{"compound": "Sb2BiPTe2Se4", "space_group": "Cm", "method": "r2SCAN+rVV10", "remark": "doubtful: it includes the strain energy of another functional's geometry", "mixing energy relative to SbBiTeSe2 and SbPTeSe2 in the Cm structure [meV/atom]": -6.333}